CCSD(T)//ωB97X-D3(BJ) predicts that the electron-impact fragmentation of SiH3(SH) gas into the positive ion SiH3⁺ and the negative ion SH⁻ (remark: not checked against measurements) has a 0 K thermochemical limit for the reaction of 9.54 eV.